Q: What does r2SCAN + transition-state theory with a kT/h prefactor give for an As dangling bond (back-bonded to two Ga and one Al) near the Al2O3/As-terminated GaAs(001) interface (1.0 Å into the GaAs from interface 2, the lower As-terminated (001) face of GaAs against Al2O3, total charge -1, reaction: As-H + H in a bond of the channel → bare As + H2) (remark: one path at one site in one model; a route with other bond changes is lower; the bonds that change differ from those named; not checked against measurements)?
A: The log10 of the forward rate constant (s⁻¹) from the ZPE-corrected barrier at 125 °C is 1.4, the log10 of the forward rate constant (s⁻¹) from the ZPE-corrected barrier at 400 °C is 6.3, the log10 of the ZPE-corrected reverse rate constant in s⁻¹ at 125 °C is 0.2 and the log10 of the ZPE-corrected reverse rate constant in s⁻¹ at 400 °C is 5.6.

Task: estimate the r2SCAN-D4/SMD//B3LYP-D4 result for W-O bond breaking by HF2⁻(aq) in WO3 modeled as a WO2(OH)-OWO2OH cluster (1 M etchant, 6 extra explicit solvent waters, competing path to the lowest found, bond from metal to incoming group forms first) (remark: this method missed its lab check; the metal has fewer neighbors than in many solids, so may react far more easily than its film; the metal may hold too few waters; ωB97M-V's barriers on metals are below measured ones; forms with a further bridge, which can be much lower, were left out).
Answer: Gibbs free energy of activation ΔG‡ at 25 °C for the greatest climb from the reactants or any previously reached minimum 54.8 kJ mol⁻¹

Q: What does HSE06 on r2SCAN geometries give for an O atom (bonded to 2 In and 1 Ga; 3.26 Å from the defect) at an O vacancy holding one H (charge +1; as H on metal; the missing O was bonded to 2 In and 1 Ga; nearest metals Ga at 1.7 Å, In at 2.2 Å, In at 2.3 Å, In at 3.6 Å and In at 3.7 Å) in amorphous In-Ga-O with In:Ga = 1:1 (remark: such values missed their lab check; a learned potential made the glass)?
A: The ¹⁷O C_Q is 3.84 MHz.

Q: What does optB86b-vdW give for monolayer H-MoTe2 on a polar monolayer of α-In2Se3-type Ga2S3 (1×1 on 1×1 cells, the polar layer strained to fit, as the polar layer's dipole switches from away from H-MoTe2 to toward it) (remark: not checked against measurements; sensitive to the choice of valence shells)?
A: The energy change per unit area is 1.76 meV/Å^2.

Q: What does transition-state theory on RPBE with r2SCAN+rVV10's prefactor give for a single In atom adsorbed at an A-type, square-microfaceted step of Al(111) (remark: the same calculation in r2SCAN+rVV10 missed its lab check on barriers; the prefactor is assumed, and may be tenfold off)?
A: The exchange-mediated step-descent rate per path, 25 °C is 3.8e+07 s⁻¹, the exchange-mediated step-descent rate per path, 100 °C is 2.9e+08 s⁻¹, the exchange-mediated step-descent rate per path, 250 °C is 3e+09 s⁻¹ and the exchange-mediated step-descent rate per path, 400 °C is 1.1e+10 s⁻¹.

Q: What does optB86b-vdW on r2SCAN geometries give for vanadium diffusion via vacancies in cubic ruthenium aluminide (RuAl) [Pm-3m] (replacing aluminum, with an aluminum-site vacancy as its partner) (remark: not checked against measurements; a lower, disordered structure isn't counted; a lower path may be missing; activation energies built on it missed their lab check)?
A: The barrier to long-range 3D migration is 3.40 eV and the highest saddle-point energy for solute jumps, relative to the most stable solute–vacancy pair is 3.40 eV.

Task: estimate the RPBE ΔSCF on r2SCAN+rVV10 geometries result for a C atom (bonded to 3 H and C; one of 3 alike) of intact adsorbed tBuOH on clean Ru(0001) surface (coverage 0.99 × 10¹⁴ cm⁻²) (remark: not checked against measurements).
Answer: core-level C 1s binding-energy shift (relative to C bonded to 3 H and C in gaseous tBuOH, after adding the adsorbate-free surface's work function) -0.96 eV

Task: estimate the HISS result for a molybdenum substitutional on silicon in 3C-silicon carbide [F-43m] (total magnetization (μB): 1 for q = +1, 2 for q = 0) (remark: such values missed their lab check).
Answer: relaxation energy in charge state +1, from the equilibrium geometry of charge state 0 0.36 eV, dimensionless Huang–Rhys coupling constant S for the defect relaxing in charge state +1 from its charge 0 geometry 4.2, effective harmonic phonon energy of the q = +1 potential energy curve in the +1/0 configuration coordinate diagram 80 meV, relaxation energy in charge state 0, from the equilibrium geometry of charge state +1 0.37 eV, dimensionless Huang–Rhys coupling constant S for the defect relaxing in charge state 0 from its charge +1 geometry 4.2 and effective harmonic phonon energy of the q = 0 potential energy curve in the +1/0 configuration coordinate diagram 80 meV

Task: estimate the r2SCAN+rVV10 result for V_O near the interface of SiO2 on Si0.5Ge0.5(001), Si0.5Ge0.5 lattice-matched in plane to Si (0.9 Å into the Si0.5Ge0.5 from interface 1, total charge 0, reaction: among the atoms of Si-Si + NH3, a step that breaks N-H and forms Si-H) (remark: one path at one site in one model; a more direct path may be much lower; not checked against measurements).
Answer: Ea,fwd 0.43 eV and activation energy for the reverse reaction, Ea,r 0.85 eV

Task: estimate the LDA on PBEsol geometries result for randomly placed Mn atoms on Mo sites in Mo [Im-3m] (3.0 per 100 lattice sites, begun with parallel moments).
Answer: density of states at the Fermi level 0.64 states/(eV atom)

Task: estimate the PBEsol on r2SCAN geometries result for Si at an Ru site in a-Ru50Zr50 (site average) (remark: the same calculation in r2SCAN missed its lab check; a learned potential made the glass; sites were chosen for an easy hop of the host's atom).
Answer: vacancy-assisted diffusion activation energy measured from the Ru self-diffusion value (difference of migration barriers, less the binding to the vacancy) 0.44 eV

Q: What does r2SCAN+rVV10 give for the reaction Ge-Se + H2O → Ge-OH + H-Se of one molecule with one Ge-Se bond in glassy GeSe (for one 2.52 Å Ge–Se bond chosen for its low-energy transition state, attacked Ge coordinated by 3 Se, leaving Se by 2 Ge, Ge–Se–Ge angle 89°) (remark: a learned potential made the glass; the attacked bond doesn't fully break)?
A: The ZPE correction to ΔE_rxn (relative to the separated gas molecule and glass) is -0.02 eV.